{"compound": "electron-attachment-induced SiH3O loss from gas-phase SiF(OSiH3) giving SiF⁻", "method": "PBE0-D3(BJ)//ωB97X-D3(BJ)", "remark": "not checked against measurements", "thermochemical threshold at 0 K [eV]": 4.51}
{"compound": "gas-phase DEA reaction SiH3(NH2) + e⁻ → SiH2(NH2) + H⁻", "method": "B2GP-PLYP-D3(BJ)//ωB97X-D3(BJ)", "remark": "not checked against measurements", "thermochemical threshold at 0 K [eV]": 3.25}
{"compound": "gas-phase DEA reaction RuFCl + e⁻ → RuCl + F⁻", "method": "CCSD(T)//ωB97X-D3(BJ)", "remark": "not checked against measurements", "thermochemical threshold at 0 K [eV]": 1.65}
{"compound": "the gas-phase dissociative electron attachment e⁻ + InH(NEtMe) → InH⁻ + NEtMe", "method": "CCSD(T)//ωB97X-D3(BJ)", "remark": "not checked against measurements", "thermochemical threshold at 0 K [eV]": 0.82}
{"compound": "dipolar dissociation (DD) channel e⁻ + GeOF → F⁻ + [GeO]⁺ + e⁻ (gas phase)", "method": "PBE0-D3(BJ)//ωB97X-D3(BJ)", "remark": "not checked against measurements", "thermochemical threshold at 0 K [eV]": 10.17}
{"compound": "the gas-phase dissociative ionization e⁻ + WHF → WH⁺ + F + 2 e⁻", "method": "PBE0-D3(BJ)//ωB97X-D3(BJ)", "remark": "not checked against measurements", "thermochemical threshold at 0 K [eV]": 13.61}
{"compound": "the gas-phase dissociative ionization e⁻ + SiF3I → SiF3⁺ + I + 2 e⁻", "method": "CCSD(T)//ωB97X-D3(BJ)", "remark": "not checked against measurements", "thermochemical threshold at 0 K [eV]": 12.44}
{"compound": "gas-phase ion-pair formation e⁻ + ZnMe(OSiMe3) → ZnMe⁺ + OSiMe3⁻ + e⁻", "method": "PBE0-D3(BJ)//ωB97X-D3(BJ)", "remark": "not checked against measurements", "thermochemical threshold at 0 K [eV]": 8.98}
{"compound": "gas-phase electron-impact dissociative ionization TiF + e⁻ → F⁺ + Ti + 2e⁻", "method": "ωB97M-V//ωB97X-D3(BJ)", "remark": "not checked against measurements; a ground state's spin is unsure", "thermochemical threshold at 0 K [eV]": 23.17}
{"compound": "gas-phase dissociative electron attachment e⁻ + BHMeCl → BHCl⁻ + CH3", "method": "ωB97M-V//ωB97X-D3(BJ)", "remark": "not checked against measurements", "thermochemical threshold at 0 K [eV]": 3.85}
{"compound": "the gas-phase dissociative electron attachment e⁻ + SiOCl(OH) → SiOCl + OH⁻", "method": "CCSD(T)//ωB97X-D3(BJ)", "remark": "not checked against measurements", "thermochemical threshold at 0 K [eV]": 3.50}
{"compound": "gas-phase ion-pair formation e⁻ + TeH(SMe) → TeH⁻ + SMe⁺ + e⁻", "method": "B2GP-PLYP-D3(BJ)//ωB97X-D3(BJ)", "remark": "not checked against measurements", "thermochemical threshold at 0 K [eV]": 9.21}
{"compound": "gas-phase dissociative ionization e⁻ + Hdmae → CH2NMe2 + CH2OH⁺ + 2 e⁻", "system": "parent molecule: 2-dimethylaminoethanol", "method": "r2SCAN-D4//ωB97X-D3(BJ)", "thermochemical threshold at 0 K [eV]": 10.76}
{"compound": "gas-phase dissociative ionization e⁻ + Rh(CO)(PMe3) → Rh(PMe3)⁺ + CO + 2 e⁻", "method": "ωB97M-V//ωB97X-D3(BJ)", "remark": "not checked against measurements", "thermochemical threshold at 0 K [eV]": 7.73}
{"compound": "gas-phase dissociative ionization e⁻ + SiMe3(NiPr2) → SiMe3⁺ + NiPr2 + 2 e⁻", "method": "PBE0-D3(BJ)//ωB97X-D3(BJ)", "remark": "not checked against measurements", "thermochemical threshold at 0 K [eV]": 9.95}
{"compound": "dipolar dissociation (DD) channel e⁻ + ZrF2(NH2) → F⁻ + [ZrF(NH2)]⁺ + e⁻ (gas phase)", "method": "CCSD(T)//ωB97X-D3(BJ)", "remark": "not checked against measurements", "thermochemical threshold at 0 K [eV]": 10.23}